DFT results

MgNi5, (010) thin film, about 11 Å thick, with Pt for the outermost Ni by DFT (PBEsol) => mean distance to the nearest neighbour 2.479 Å, height between the outermost atoms 9.632 Å, distance from a replaced site to the nearest atom of the rest of the film 2.604 Å
La3BiS2 (P-3m1), (11-20) surface, 4.3 Å film by r2SCAN meta-GGA => mean distance to the nearest neighbour 2.831 Å, distance between the film's outermost nuclei 3.236 Å, shortest distance between two atoms 2.742 Å
In5S7 (C2/m), (110)-oriented surface, 3.6 Å film by r2SCAN meta-GGA => mean distance to the nearest neighbour 2.456 Å, distance between the film's outermost nuclei 3.436 Å, shortest distance between two atoms 2.368 Å
Ru3Ir3Co (R3m), (11-20)-oriented surface, 4.0 Å film by DFT (PBEsol) => mean distance to the nearest neighbour 2.470 Å, distance between the film's outermost nuclei 2.484 Å, shortest distance between two atoms 2.272 Å
Zr4RhGe (I422), (100)-oriented surface, 13.1 Å film by r2SCAN meta-GGA => mean distance to the nearest neighbour 2.730 Å, distance between the film's outermost nuclei 11.48 Å, shortest distance between two atoms 2.571 Å
ZrSn2PtSe8 (C2), isolated sheet, 1 layer by r²SCAN+rVV10 => mean distance to the nearest neighbour 2.587 Å, height between the outermost atoms 3.188 Å, lattice constant a 6.458 Å, lattice constant b 7.573 Å
CaZn2AlSi, (100) thin film, about 12 Å thick ({100} on the underlying tetragonal axes), with Li for the outermost Ca by DFT (PBEsol) => mean distance to the nearest neighbour 2.558 Å, height between the outermost atoms 10.38 Å, distance from a replaced site to the nearest atom of the rest of the film 2.756 Å
GdPtSi, (110) thin film, about 7 Å thick, with Ni for the outermost Pt by DFT (PBEsol) => mean distance to the nearest neighbour 2.493 Å, height between the outermost atoms 5.559 Å, distance from a replaced site to the nearest atom of the rest of the film 2.204 Å
Ca2Mg4Zn (R-3m), (0001)-oriented surface, 22.2 Å film by r2SCAN meta-GGA => mean distance to the nearest neighbour 2.980 Å, distance between the film's outermost nuclei 20.55 Å, shortest distance between two atoms 2.774 Å
RbLiZnO2 (C2/m), (100) surface, 14.3 Å film by HSE06 hybrid DFT => mean distance to the nearest neighbour 2.124 Å, distance between the film's outermost nuclei 13.32 Å, shortest distance between two atoms 1.732 Å
Mg2PdAl (P63/mmc), (0001) surface, 17.2 Å film by r2SCAN meta-GGA => mean distance to the nearest neighbour 2.689 Å, distance between the film's outermost nuclei 15.67 Å, shortest distance between two atoms 2.533 Å
BaTiO3 (C2/m), (001)-oriented surface, 6.0 Å film by HSE06 hybrid DFT => mean distance to the nearest neighbour 1.971 Å, distance between the film's outermost nuclei 4.761 Å, shortest distance between two atoms 1.694 Å
B2 LuCd, (110)-oriented surface, 10.2 Å film by r2SCAN meta-GGA => mean distance to the nearest neighbour 3.150 Å, distance between the film's outermost nuclei 7.781 Å, shortest distance between two atoms 3.145 Å
GdB2 (P6/mmm), (11-20) surface, 4.9 Å film by DFT (PBEsol) => mean distance to the nearest neighbour 2.043 Å, distance between the film's outermost nuclei 3.571 Å, shortest distance between two atoms 1.694 Å
MnPd3Ga2 (P4/mmm), (110)-oriented surface, 6.6 Å film by r2SCAN meta-GGA => mean distance to the nearest neighbour 2.599 Å, distance between the film's outermost nuclei 4.730 Å, shortest distance between two atoms 2.516 Å
MgZn2WN4 (I-42m), (100)-oriented surface, 9.4 Å film by HSE06 hybrid DFT => mean distance to the nearest neighbour 1.889 Å, distance between the film's outermost nuclei 9.237 Å, shortest distance between two atoms 1.798 Å
inverse Heusler Fe2NiGa, (110)-oriented surface, 4.0 Å film by r2SCAN meta-GGA => mean distance to the nearest neighbour 2.391 Å, distance between the film's outermost nuclei 2.435 Å, shortest distance between two atoms 2.344 Å
Ba8ZnGa2 (C2/m), (110) surface, 5.5 Å film by DFT (PBEsol) => mean distance to the nearest neighbour 3.352 Å, distance between the film's outermost nuclei 5.301 Å, shortest distance between two atoms 3.267 Å
HfZrBiSb (P-3m1), (11-20)-oriented surface, 6.2 Å film by r2SCAN meta-GGA => mean distance to the nearest neighbour 2.787 Å, distance between the film's outermost nuclei 4.582 Å, shortest distance between two atoms 2.710 Å
WIr2Ga (P4/mmm), (110)-oriented surface, 6.0 Å film by r2SCAN meta-GGA => mean distance to the nearest neighbour 2.589 Å, distance between the film's outermost nuclei 4.785 Å, shortest distance between two atoms 2.533 Å
Ba3Se2Po (P-3m1), (11-20)-oriented surface, 9.5 Å film by HSE06 hybrid DFT => mean distance to the nearest neighbour 3.212 Å, distance between the film's outermost nuclei 7.798 Å, shortest distance between two atoms 3.158 Å
TaGeSb, (100) thin film, about 7 Å thick (on the ordered crystal's own axes), with Zr for the outermost Ta by DFT (PBEsol) => mean distance to the nearest neighbour 2.733 Å, height between the outermost atoms 5.613 Å, distance from a replaced site to the nearest atom of the rest of the film 2.704 Å
Sr5Mg, (10-10) thin film, about 12 Å thick ({11-20} on the underlying hexagonal axes), with Ba for the outermost Sr by DFT (PBEsol) => mean distance to the nearest neighbour 3.833 Å, height between the outermost atoms 10.87 Å, distance from a replaced site to the nearest atom of the rest of the film 3.753 Å
ZrNb4Mn5 (P4/mmm), (101)-oriented surface, 9.0 Å film by DFT (PBEsol) => mean distance to the nearest neighbour 2.563 Å, distance between the film's outermost nuclei 8.675 Å, shortest distance between two atoms 2.376 Å
Mg2CdZnTe4 (R3m), (11-20) surface, 4.5 Å film by HSE06 hybrid DFT => mean distance to the nearest neighbour 2.677 Å, distance between the film's outermost nuclei 2.876 Å, shortest distance between two atoms 2.581 Å
LaScO3 (P-6m2), (11-20)-oriented surface, 14.8 Å film by HSE06 hybrid DFT => mean distance to the nearest neighbour 2.148 Å, distance between the film's outermost nuclei 14.53 Å, shortest distance between two atoms 1.892 Å
Sr2ZnNAs (P2_1/m), (010)-oriented surface, 4.0 Å film by HSE06 hybrid DFT => mean distance to the nearest neighbour 2.134 Å, distance between the film's outermost nuclei 1.960 Å, shortest distance between two atoms 1.824 Å
AlB2-type MoB2, (11-20)-oriented surface, 4.5 Å film by r2SCAN meta-GGA => mean distance to the nearest neighbour 1.938 Å, distance between the film's outermost nuclei 3.087 Å, shortest distance between two atoms 1.719 Å
ScFe4P2 (P4_2/mnm), (001)-oriented surface, 3.5 Å film by DFT (PBEsol) => mean distance to the nearest neighbour 2.361 Å, distance between the film's outermost nuclei 2.061 Å, shortest distance between two atoms 2.310 Å
Sr2Pt2In (C2/c), (100)-oriented surface, 14.9 Å film by r2SCAN meta-GGA => mean distance to the nearest neighbour 2.855 Å, distance between the film's outermost nuclei 13.50 Å, shortest distance between two atoms 2.666 Å
MoCr (Pm-3m), (110) surface, 10.5 Å film by r2SCAN meta-GGA => mean distance to the nearest neighbour 2.533 Å, distance between the film's outermost nuclei 8.443 Å, shortest distance between two atoms 2.464 Å
CsO3 (P2_1/c), (001)-oriented surface, 3.9 Å film by DFT (PBEsol) => mean distance to the nearest neighbour 1.754 Å, distance between the film's outermost nuclei 2.108 Å, shortest distance between two atoms 1.347 Å